First-principles data

With DFT-PBEsol, we obtain for LiBaBiI6 (P312) an elastic modulus C44 of 8.19 GPa, a maximum zone-centre vibrational frequency of the computational cell of 220.1 cm-1, a Poisson's ratio νH in the Hill approximation of 0.354, a longitudinal acoustic velocity (polycrystalline average) of 2.284 km/s, a polycrystalline transverse sound velocity of 1.087 km/s and a θD from the mean sound velocity of 104.8 K.
Calculations on the (001) surface of monoclinic Ti₄C₂O (C2/m) (film thickness 13.9 Å) with DFT (r2SCAN) yield an electronic DOS in a window of about ±0.2 eV centered on the Fermi energy of 0.540 states/eV per atom.
With r²SCAN+rVV10, we obtain for a neutral W-on-Nb antisite in NbWGeSi3 (P4mm) (24-atom cell) an electronic DOS in a window of about ±0.4 eV centered on the Fermi energy of 0.229 states/eV per atom.
With DFT-PBEsol, we obtain for the (101̄0) surface of trigonal YScSe₂ (P3̄m1) (film thickness 9.9 Å) a calculated band gap of 0.00 eV.
Calculations on the (112̄0) surface of hexagonal BaAgBi (P6₃/mmc) (film thickness 7.4 Å) with DFT-PBEsol yield a calculated band gap of 0.00 eV.
Calculations on the (100) surface of tetragonal SrNiGe₃ (I4mm) (film thickness 4.3 Å) with DFT (r2SCAN) yield an electronic DOS in a window of about ±0.2 eV centered on the Fermi energy of 0.635 states/eV per atom.
Calculations on a 2D sheet of monoclinic In₅GaSe₃S₃ (Cm) (2-layer-thick film) with rev-vdW-DF2 yield an electron effective mass of 0.18 m0.
Calculations on the neutral point defect V_Ta (site 2 of 2) in tetragonal HfTa₃C₄ (I4/mmm) (pure-element reservoirs, 32-atom supercell) with MACE-MPA-0 (machine-learned potential) yield a formation energy E_f of 4.82 eV.
Calculations on orthorhombic MoBiO₄ (Pnc2) with DFT (LDA) yield a calculated band gap of 0.00 eV.
With PET-OMat-S (machine-learned potential), we obtain for Ba2Ir2AlIn7 (P2/m) a polycrystalline transverse sound velocity of 1.876 km/s and a θD from the mean sound velocity of 211.0 K.
With r²SCAN+rVV10, we obtain for the (010) surface of monoclinic SrAgCrTe₃ (P2₁/m) (film thickness 8.4 Å) a net magnetic moment μ of 0.50 μB/atom.
Calculations on the neutral point defect As_Sb (site 2 of 3) in rhombohedral Al₅As₂Sb₃ (R3m) (40 atoms/cell) with DD-r²SCANH yield a calculated maximum bandgap in the neighbourhood of the Fermi energy of 1.493 eV and a calculated occupied-unoccupied gap of 1.493 eV.
With DFT (r2SCAN), we obtain for monoclinic TaW₄Mo (P2₁/m) an electronic DOS in a window of about ±0.4 eV centered on the Fermi energy of 0.383 states/eV per atom.
With DFT-PBEsol, we obtain for In2GaAl2As5 (C2) a longitudinal acoustic velocity (polycrystalline average) of 4.766 km/s, a polycrystalline transverse sound velocity of 2.659 km/s and a θD from the mean sound velocity of 302.2 K.
With hybrid DFT (HSE06), we obtain for rhombohedral Al₅PAsSb₃ (R3m) a cell length a of 4.193 angstrom, a c lattice constant of 51.51 angstrom, a ρ_calc of 3.849 g/cm^3, a mean nearest-neighbour distance of 2.517 angstrom and a shortest interatomic distance of 2.375 angstrom.
With PET-OMat-S (machine-learned potential), we obtain for the point defect Ag_Au in cubic HfAuIn (F4̄3m) (site fraction 1/16) a substitution energy of 1.30 eV.
Calculations on the (001) surface of Pd4Au3 (Immm) (9.9 Å film) with BEEF-vdW yield an electronic DOS in a window of about ±0.2 eV centered on the Fermi energy of 1.118 states/eV per atom.
With r²SCAN+SOC, we obtain for the neutral point defect V_C (next to 3 Hf and 3 Ta) in monoclinic Hf₃Ta₄NbC₈ (P2/m) (pure-element reservoirs, 32-atom supercell) (remark: doubtful: it includes the strain energy of another functional's geometry) a formation energy E_f of 1.42 eV.
Calculations on the (110) surface of Pb2CdSnTe4 (P4mm) (12.6 Å film) with DFT (LDA) (remark: doubtful: it includes the strain energy of another functional's geometry) yield an E_surf of 0.24 J/m².
With r²SCAN+D3(BJ), we obtain for β-PtO₂ (Pnnm) a calculated direct gap Eg,dir of 1.136 eV.
With DFT-PBEsol, we obtain for tetragonal K₂CdSiTe₄ (I4̄2m) a direction-averaged hole mass mh (harmonic mean) of 0.640 m0, an arithmetic mean of the Voigt and Reuss shear moduli of 10.38 GPa, a Young's modulus E in the Hill approximation of 26.52 GPa, an elastic modulus C11 of 32.15 GPa and an elastic modulus C12 of 13.29 GPa.
With DFT (r2SCAN), we obtain for triclinic Y₄AlCl₅ (P1̄) a cell length a of 3.840 angstrom, a unit-cell edge length b of 8.314 angstrom and a c lattice constant of 9.114 angstrom.
With DFT-PBEsol, we obtain for a neutral H interstitial in Ba2PtNi (R3m) (28-atom cell, from the pure elements) a formation energy E_f of -0.41 eV.
Calculations on triclinic MoOICl₃ (P1) with hybrid DFT (HSE06) yield a calculated band gap of 0.91 eV.